GeSiO₄ [#31], (100) surface, 5.6 Å film
functional: DFT (PBE)
electron affinity: 5.2 eV

Zn₅S₄Se [#44], (100) surface, 5.7 Å film
functional: DFT-LDA
electron affinity: 3.7 eV